Simulation summary

4H-SiC [P63mc], Be_Si-H_i pair, in its lowest form at each charge | r2SCAN (remark: not checked against measurements) | relaxation volume (charge 0): 2.7 Å³ | slope of the formation energy with tensile biaxial strain in the (001) plane (charge 0): 34 meV/% | slope of the formation energy with tensile strain under uniaxial stress along [100] (charge 0, minimum over orientations): -34 meV/% | slope of the formation energy with tensile strain under uniaxial stress along [100] (charge 0, maximum over orientations): 37 meV/%
wurtzite GaN, In_Ga-Ga_i pair, in its lowest form at each charge | HSE06 (remark: not checked against measurements) | relaxation volume (charge +1, Fermi level at the valence band top): 26.7 Å³ | relaxation volume (charge +1, Fermi level at the conduction band bottom): 32.8 Å³ | slope of the formation energy with tensile biaxial strain in the (001) plane (charge +1, Fermi level at the valence band top): -311 meV/% | slope of the formation energy with tensile strain under uniaxial stress along [100] (charge +1, Fermi level at the valence band top, minimum over orientations): -156 meV/% | slope of the formation energy with tensile strain under uniaxial stress along [100] (charge +1, Fermi level at the valence band top, maximum over orientations): -73 meV/%